Computed values

Crystal; Space group; Theory; Remark; Result
CaGa; Cmcm; DFT (r2SCAN); -; "interband ε2 (3 eV) 9.4; interband ε2 (5 eV) 5.6"
Tm2YbS4; Pnma; hybrid DFT (HSE06); 4f levels left out; computed least direct gap 0.93 eV
Cr3AlB4; Pmmm; DFT (r2SCAN); -; net magnetic moment 0.00 μB per atom
Ti2MoNi; P4/mmm; DFT (r2SCAN); -; "plasma frequency 4.94 eV; rms Fermi velocity 4.64 ×10⁵ m/s; resistivity times mean free path 9.84 ×10⁻¹⁶ Ω m²; lowest plasma frequency 4.33 eV; highest plasma frequency 5.97 eV; resistivity times mean free path along best axis 7.19 ×10⁻¹⁶ Ω m²"
Na3GaB4O9; P21/m; hybrid DFT (HSE06); -; "computed least direct gap 6.37 eV; computed band gap with spin-orbit coupling 6.37 eV"
RbCH4; Pnma; r2SCAN+rVV10; -; "interband ε2 (0.5 eV) 0.01; interband ε2 (0.75 eV) 2.8; interband ε2 (1 eV) 11; interband ε2 (1.25 eV) 2.8; interband ε2 (1.5 eV) 1.2; interband ε2 (2 eV) 0.19"
YAu4Si2; Cmmm; DFT (r2SCAN); -; "electrons per atom (filled shells, Y 4d) 2.1; band centre from the Fermi level (filled shells, Y 4d) -3.15 eV; electrons per atom (filled shells, Au 5d) 9.6; band centre from the Fermi level (filled shells, Au 5d) -5.26 eV; electrons per atom (filled shells, Si 3p) 3.1; band centre from the Fermi level (filled shells, Si 3p) -4.56 eV"
Y6Si2TeS3; C2/m; DFT (r2SCAN); -; bulk modulus 77 GPa
Cs2RuF6; I4/mmm; DFT (r2SCAN); -; "field gradient Vzz (Cs) -0.92 ×10²¹ V/m²; field gradient's asymmetry (Cs) 0.03; quadrupole coupling size (Cs) 0.077 MHz; highest NQR line (Cs) 0.016 MHz; field gradient Vzz (Ru) 22.8 ×10²¹ V/m²; field gradient's asymmetry (Ru) 0.15"
Mn2RuRh; P4/mmm; DFT (r2SCAN); -; "field gradient Vzz (Mn) 0.00 ×10²¹ V/m²; field gradient Vzz (Ru) 0.24 ×10²¹ V/m²; field gradient's asymmetry (Ru) 0.00; quadrupole coupling size (Ru) 2.67 MHz; highest NQR line (Ru) 0.800 MHz; field gradient Vzz (Rh) 1.80 ×10²¹ V/m²"
Zr7As4; C2/m; DFT (r2SCAN); -; "states at the Fermi level per eV per atom of its element (Zr 4d) 0.84; states at the Fermi level per eV per atom of its element (As 4s) 0.007; states at the Fermi level per eV per atom of its element (As 4p) 0.075"
GaAmTeO6; P-31c; DFT (r2SCAN); -; volume 12.9 Å³ per atom